DFT results

S-substituted reconstructed clean monoclinic HfO$_{2}$(001), with 8.5 S per nm² on O sites, recoil ejection of Hf from the surface, θ = 0° kick along the outward normal to Hf, anchored by 2 Hf-O and 4 Hf-S bonds, 1.38 Å below the highest atom, 1.06 nm² cell, 0 K; r2SCAN molecular dynamics (remark: not checked against measurements; may be off, as the trajectory didn't conserve energy well); outward translational energy of desorbed HfS$_{2}$ (estimated, 14.1 eV recoil) 0.11 eV